{"compound": "Na3YF6", "space_group": "Fm-3m", "method": "AM05", "electron effective mass [m_e]": 0.60}
{"compound": "ordered Mo₀.₅W₀.₅Se₂", "space_group": "P3̄m1, trigonal", "system": "+1.2% strain applied along the [112̄0] axis", "method": "DFT-PBE", "remark": "doubtful", "electron effective mass [m_e]": 0.55}